Calculated properties

1. Tl₂Ag₂GeTe₄ in #42: r2SCAN with spin–orbit coupling SOC-induced valence-band spin splitting 9 meV, VB spin-splitting coefficient α 0.20 eV Å, spin-orbit-induced spin splitting in the conduction band 15 meV
2. C30H22Cl6N6Pd in P-1: r2SCAN with spin–orbit coupling SOC-induced valence-band spin splitting 0.00 meV, VB spin-splitting coefficient α 0.00 eV Å, spin-orbit-induced spin splitting in the conduction band 0.00 meV, conduction-band spin-splitting constant α 0.00 eV Å
3. Sn₂GeF₈ in #12: r2SCAN with spin–orbit coupling SOC-induced valence-band spin splitting 0.00 meV, VB spin-splitting coefficient α 0.00 eV Å, spin-orbit-induced spin splitting in the conduction band 0.00 meV, conduction-band spin-splitting constant α 0.00 eV Å
4. Sr₂YAlS₅ (strontium yttrium aluminum sulfide) in #36: r2SCAN with spin–orbit coupling SOC-induced valence-band spin splitting 0.00 meV, VB spin-splitting coefficient α 0.06 eV Å, spin-orbit-induced spin splitting in the conduction band 0.00 meV
5. AgBi3O4Cl2 in Amm2: r2SCAN with spin–orbit coupling SOC-induced valence-band spin splitting 75 meV, VB spin-splitting coefficient α 0.30 eV Å, spin-orbit-induced spin splitting in the conduction band 190 meV, conduction-band spin-splitting constant α 1.3 eV Å
6. 2H-MoTe₂: r2SCAN with spin–orbit coupling SOC-induced valence-band spin splitting 0.00 meV, VB spin-splitting coefficient α 0.00 eV Å, spin-orbit-induced spin splitting in the conduction band 0.00 meV, conduction-band spin-splitting constant α 0.00 eV Å
7. C₆H₁₃NO₂ in #1: r2SCAN with spin–orbit coupling SOC-induced valence-band spin splitting 3 meV, spin-orbit-induced spin splitting in the conduction band 0.00 meV
8. orthorhombic BaCO₃ in #62: r2SCAN with spin–orbit coupling SOC-induced valence-band spin splitting 0.00 meV, VB spin-splitting coefficient α 0.00 eV Å, spin-orbit-induced spin splitting in the conduction band 0.00 meV, conduction-band spin-splitting constant α 0.00 eV Å
9. C7H20ClO2PSi2 in P-1: r2SCAN with spin–orbit coupling SOC-induced valence-band spin splitting 0.00 meV, VB spin-splitting coefficient α 0.00 eV Å, spin-orbit-induced spin splitting in the conduction band 0.00 meV, conduction-band spin-splitting constant α 0.00 eV Å
10. Na₂SrOsO₆ (sodium strontium osmium oxide) in #14: r2SCAN with spin–orbit coupling SOC-induced valence-band spin splitting 0.00 meV, VB spin-splitting coefficient α 0.00 eV Å, spin-orbit-induced spin splitting in the conduction band 0.00 meV, conduction-band spin-splitting constant α 0.00 eV Å
11. Sr(SeH)Br in #12: r2SCAN with spin–orbit coupling SOC-induced valence-band spin splitting 0.00 meV, VB spin-splitting coefficient α 0.00 eV Å, spin-orbit-induced spin splitting in the conduction band 0.00 meV, conduction-band spin-splitting constant α 0.00 eV Å
12. CdC₅ONH₅Cl₂ in #15: r2SCAN with spin–orbit coupling SOC-induced valence-band spin splitting 0.00 meV, VB spin-splitting coefficient α 0.00 eV Å, spin-orbit-induced spin splitting in the conduction band 0.00 meV, conduction-band spin-splitting constant α 0.00 eV Å
13. Rb₂BaO₂ (rubidium barium oxide) in #164: r2SCAN with spin–orbit coupling SOC-induced valence-band spin splitting 0.00 meV, VB spin-splitting coefficient α 0.00 eV Å, spin-orbit-induced spin splitting in the conduction band 0.00 meV, conduction-band spin-splitting constant α 0.00 eV Å
14. RbTlCdBr₆ (rubidium thallium cadmium bromide) in #149: r2SCAN with spin–orbit coupling SOC-induced valence-band spin splitting 0.00 meV, spin-orbit-induced spin splitting in the conduction band 0.00 meV
15. BiMg₂SbO₆ in #146: r2SCAN with spin–orbit coupling SOC-induced valence-band spin splitting 4 meV, spin-orbit-induced spin splitting in the conduction band 17 meV, conduction-band spin-splitting constant α 0.30 eV Å
16. Pd₂OCl₂ in #141: r2SCAN with spin–orbit coupling SOC-induced valence-band spin splitting 0.00 meV, VB spin-splitting coefficient α 0.00 eV Å, spin-orbit-induced spin splitting in the conduction band 0.00 meV, conduction-band spin-splitting constant α 0.00 eV Å
17. Sr2BiInTe5 in Cmc21: r2SCAN with spin–orbit coupling SOC-induced valence-band spin splitting 120 meV, spin-orbit-induced spin splitting in the conduction band 7 meV, conduction-band spin-splitting constant α 0.38 eV Å
18. C16H14N2O10 in P-1: r2SCAN with spin–orbit coupling SOC-induced valence-band spin splitting 0.00 meV, VB spin-splitting coefficient α 0.00 eV Å, spin-orbit-induced spin splitting in the conduction band 0.00 meV, conduction-band spin-splitting constant α 0.00 eV Å
19. RbK₃Au₂Sb₂ (rubidium potassium gold antimonide) in #6: r2SCAN with spin–orbit coupling SOC-induced valence-band spin splitting 0.00 meV, spin-orbit-induced spin splitting in the conduction band 0.00 meV, conduction-band spin-splitting constant α 0.22 eV Å
20. SrAl₄O₇ (strontium aluminum oxide) in #15: r2SCAN with spin–orbit coupling SOC-induced valence-band spin splitting 0.00 meV, VB spin-splitting coefficient α 0.00 eV Å, spin-orbit-induced spin splitting in the conduction band 0.00 meV, conduction-band spin-splitting constant α 0.00 eV Å
21. RbYHgS₃ (rubidium yttrium mercury sulfide) in #63: r2SCAN with spin–orbit coupling SOC-induced valence-band spin splitting 0.00 meV, VB spin-splitting coefficient α 0.00 eV Å, spin-orbit-induced spin splitting in the conduction band 0.00 meV, conduction-band spin-splitting constant α 0.00 eV Å
22. Li₅BSe₄ in #59: r2SCAN with spin–orbit coupling SOC-induced valence-band spin splitting 0.00 meV, VB spin-splitting coefficient α 0.00 eV Å, spin-orbit-induced spin splitting in the conduction band 0.00 meV, conduction-band spin-splitting constant α 0.00 eV Å
23. K6OBr2Cl2 in C2/m: r2SCAN with spin–orbit coupling SOC-induced valence-band spin splitting 0.00 meV, VB spin-splitting coefficient α 0.00 eV Å, spin-orbit-induced spin splitting in the conduction band 0.00 meV, conduction-band spin-splitting constant α 0.00 eV Å
24. RbLiThS₃ (rubidium lithium thorium sulfide) in #63: r2SCAN with spin–orbit coupling SOC-induced valence-band spin splitting 0.00 meV, VB spin-splitting coefficient α 0.00 eV Å, spin-orbit-induced spin splitting in the conduction band 0.00 meV, conduction-band spin-splitting constant α 0.00 eV Å